According to r2SCAN shifted to the HSE06 gap, FrKSnO₃ (C2/c, monoclinic) has a n(0) of 1.79, an optical permittivity ε_opt of 3.22, a real refractive index (589 nm) of 1.83, a birefringence in the long-wavelength limit of 0.053, a birefringence at 589 nm of 0.059 and an Abbe number of 31. According to r2SCAN shifted to the HSE06 gap, Cu₃RhO₆ (R3, rhombohedral) has a n(0) of 4.72, an optical permittivity ε_opt of 22.3, a real refractive index (589 nm) of 3.61, a birefringence in the long-wavelength limit of 0.172, a birefringence at 589 nm of 0.768 and an E_onset (direct absorption, α = 1/μm) of 1.24 eV. At the r2SCAN shifted to the HSE06 gap+SOC level, AgBiGe₂O₆ (C2/c, monoclinic) shows a n(0) of 2.03, an optical permittivity ε_opt of 4.11, a real refractive index (589 nm) of 2.10, a birefringence in the long-wavelength limit of 0.021, a birefringence at 589 nm of 0.027 and an Abbe number of 20. At the r2SCAN shifted to the HSE06 gap level, Ce₃CuSnS₇ (P6₃, hexagonal) shows a n(0) of 2.42, an optical permittivity ε_opt of 5.85, a real refractive index (589 nm) of 2.53, a birefringence in the long-wavelength limit of 0.057, a birefringence at 589 nm of 0.063 and an Abbe number of 15. At the r2SCAN+rVV10 shifted to the HSE06 gap level, Rb4GeS4 (P42/nmc) shows a n(0) of 1.88, an optical permittivity ε_opt of 3.54, a real refractive index (589 nm) of 1.94, a birefringence in the long-wavelength limit of 0.012, a birefringence at 589 nm of 0.013 and an Abbe number of 21. At the r2SCAN+rVV10 shifted to the HSE06 gap level, BaBiAlSe4 (P21/m) shows a n(0) of 2.80, an optical permittivity ε_opt of 7.84, a real refractive index (589 nm) of 3.20, a birefringence in the long-wavelength limit of 0.151, a birefringence at 589 nm of 0.062 and an E_onset (direct absorption, α = 1/μm) of 2.41 eV. According to r2SCAN+U shifted to the HSE06 gap, K₃Mo(PO₄)₂ (P3̄m1, trigonal) has a n(0) of 1.72, an optical permittivity ε_opt of 2.96, a real refractive index (589 nm) of 1.75, a birefringence in the long-wavelength limit of 0.007, a birefringence at 589 nm of 0.011 and an Abbe number of 37. According to r2SCAN+U+rVV10 shifted to the HSE06 gap, Tl₃Fe₂Br₈ (P1, triclinic) has a n(0) of 2.08, an optical permittivity ε_opt of 4.34, a real refractive index (589 nm) of 2.23, a birefringence in the long-wavelength limit of 0.067, a birefringence at 589 nm of 0.111 and an E_onset (direct absorption, α = 1/μm) of 1.76 eV. According to r2SCAN+rVV10 shifted to the HSE06 gap, KMgInCl₆ (P3̄1c, trigonal) has a n(0) of 1.68, an optical permittivity ε_opt of 2.82, a real refractive index (589 nm) of 1.70, a birefringence in the long-wavelength limit of 0.016, a birefringence at 589 nm of 0.018 and an Abbe number of 41. According to r2SCAN+rVV10 shifted to the HSE06 gap, C₁₇H₁₄Cl₂N₂O₂ (P1̄, triclinic) has a n(0) of 2.00, an optical permittivity ε_opt of 3.99, a real refractive index (589 nm) of 2.43, a birefringence in the long-wavelength limit of 0.720, a birefringence at 589 nm of 1.571 and an E_onset (direct absorption, α = 1/μm) of 2.18 eV. According to r2SCAN shifted to the HSE06 gap, Cu₃(PO₄)F₃ (R3, rhombohedral) has a n(0) of 1.65, an optical permittivity ε_opt of 2.71, a real refractive index (589 nm) of 1.69, a birefringence in the long-wavelength limit of 0.045, a birefringence at 589 nm of 0.053 and an Abbe number of 19. At the r2SCAN+U shifted to the HSE06 gap level, Tl₂HgUBr₈ (P2/m, monoclinic) shows a n(0) of 1.90, an optical permittivity ε_opt of 3.61, a real refractive index (589 nm) of 1.96, a birefringence in the long-wavelength limit of 0.112, a birefringence at 589 nm of 0.126 and an Abbe number of 19.